MACE-MPA-0 (machine-learned potential) run on Pt2Ag [P-3m1, #164] finished: compression modulus = 186 GPa